Compound & Space group & Method & Result \\
\hline
BiCmO$_{2}$Cl$_{2}$ & P4mm & DFT (r2SCAN) & net moment 0.00 μB per formula unit \\
NaMn(CN)$_{3}$ & R-3 & DFT (r2SCAN) & field gradient Vzz (Na) 0.71 ×10²¹ V/m²; field gradient's asymmetry (Na) 0.06; quadrupole coupling size (Na) 1.80 MHz; highest NQR line (Na) 0.899 MHz; field gradient Vzz (C) -6.75 ×10²¹ V/m²; field gradient's asymmetry (C) 0.08 \\
Zr$_{2}$RuPtSb$_{2}$ & I-42d & DFT (r2SCAN) & electron mass (in the ab plane) 1.0 m_e; electron mass (along c) 2.1 m_e \\
Ti4CON2 & P2/m & DFT (r2SCAN) & reflectance (450 nm) 32 %; reflectance (550 nm) 52 %; reflectance (633 nm) 67 %; reflectance (650 nm) 69 % \\